Computed values

Crystal, Symmetry, Method, Result
trigonal Bi1 Hf1 O6 Sb1, P-31c, HSE06, electronic permittivity 4.48; refractive index 2.12; birefringence 0.064; reflectance below the gap 0.129; electronic polarisability 16.0 Å³ per formula unit
monoclinic Ni1 O16 P4 Sn3, Pm, HSE06, electronic permittivity 3.19; refractive index 1.78; birefringence 0.045; reflectance below the gap 0.079; electronic polarisability 30.3 Å³ per formula unit
monoclinic zinc vanadium molybdenum oxide (ZnVMoO4), C2/c, HSE06, electronic permittivity 5.24; refractive index 2.29; birefringence 0.261; reflectance below the gap 0.154; electronic polarisability 11.1 Å³ per formula unit
orthorhombic zirconium tin telluride (ZrSnTe4), Cmc2_1, r2SCAN and r2SCAN+rVV10, electronic permittivity 12.7; ionic permittivity 3.59; refractive index 3.56; birefringence 0.802; reflectance below the gap 0.315; electronic polarisability 36.5 Å³ per formula unit